compound & symmetry & system & functional & result \\
\hline
L12 Fe3Pt & Pm-3m & -1% biaxial strain in the (001) plane & DFT (r2SCAN) & minimum optical phonon frequency ω$_{min}$ at the Γ point (imaginary modes negative) 111.4 cm^-1 \\
Al2CS & R3m & +1% uniaxial strain along [11-20] & DFT-PBE & minimum optical phonon frequency ω$_{min}$ at the Γ point (imaginary modes negative) 148.2 cm^-1 \\
cubic CsSnBr$_{3}$ & Pm-3m & uniaxial [110] strain of +1% & DFT-PBE & minimum optical phonon frequency ω$_{min}$ at the Γ point (imaginary modes negative) -39.93 cm^-1 \\
ordered MgS$_{0.5}$Se$_{0.5}$ & P-4m2 & uniaxial [110] strain of -1% & DFT-PBEsol & minimum optical phonon frequency ω$_{min}$ at the Γ point (imaginary modes negative) 95.31 cm^-1; average high-frequency dielectric constant 4.437; long-wavelength refractive index n$_{∞}$ averaged over polarisation directions 2.106 \\